DFT results

We ran transition-state theory on ωB97M-V//r²SCAN+rVV10 on the reaction HfCl4 → HfCl3* + Cl* on aminated monoclinic HfO$_2$(001) surface with 3.8 NH$_2$ and 3.8 OH groups per nm² (all in bridging sites) (surface cell area 1.06 nm², p = 10 Pa) (remark: r2SCAN+rVV10 missed its lab check on sticking probabilities; a lower path may exist; the product can fall back, so it assumes a further step that takes 1 s; the slab has a lower form; with estimated vibrations) and found that its log10 of net reaction events per site per second at 150 °C, disregarding competing reactions is -7.6, its log10 of net reaction events per site per second at 250 °C, disregarding competing reactions is -5.4, its log10 of net reaction events per site per second at 350 °C, disregarding competing reactions is -4.6 and its log10 of net reaction events per site per second at 450 °C, disregarding competing reactions is -4.0.
We ran ωB97M-V//r²SCAN+rVV10 on the reaction Hf(MeCp)2Me(OMe) → Hf(MeCp)2(OMe)* + Me* (with one of the surface's OH pulled off it and onto the Hf in the product's settled form, so that the unit has no bond to the surface; Hf(MeCp)2Me(OMe) = methoxo(methyl)bis(methylcyclopentadienyl)hafnium) on amorphous InGaZnO4 with 6.9 OH per nm² (1.16 nm² cell) (remark: r2SCAN+rVV10 missed its lab check on barriers; one patch of a glass that a learned potential made; the slab has a lower form) and found that its activation barrier from the adsorbed state is 0.59 eV and its transition-state energy relative to the separated reactants is -1.10 eV.